First-principles data

1. Ga2CS (space group R3m, No. 160), +1% axial strain in the [0001] direction: MS2 electron effective mass 0.33 m_e
2. CuP2SbSe6 (space group C2, No. 5): PBE+D3(BJ) (remark: doubtful) electron effective mass 0.51 m_e
3. SnPt2S2Te3Se, two-dimensional (2D) nanosheet, uniaxial Δa/a0 = -1.2%, with a the shortest lattice vector: PBEsol electron effective mass 0.81 m_e
4. InGa2N3 (space group I-4m2, No. 119), -1% axial strain in the [001] direction: LDA electron effective mass 0.09 m_e
5. Ta3SbO10 (space group Pm, No. 6): PBE electron effective mass 0.63 m_e
6. monoclinic sodium hydroxide: PBE electron effective mass 0.49 m_e
7. CuBiSCl2 (space group Cmcm, No. 63): rev-vdW-DF2 electron effective mass 0.42 m_e
8. ordered AlAs0.5Sb0.5 (space group P3m1, No. 156), +2% strain along [0001], no Poisson relaxation: PBE (remark: doubtful: the gap is so narrow that the bands may be inverted) electron effective mass 0.07 m_e
9. Cs2ZrBrI5 (space group I4mm, No. 107): r2SCAN+D3(BJ)-ATM (remark: doubtful) electron effective mass 1.17 m_e
10. AlB3N4 (space group P-4m2, No. 115), biaxially strained by +3% in the (110) plane, cell otherwise fixed: PBE electron effective mass 0.49 m_e
11. lithium indium oxide (space group P41212, No. 92): LDA electron effective mass 0.33 m_e
12. K2CaZnF6 (space group P4/mmm, No. 123): PBEsol electron effective mass 0.57 m_e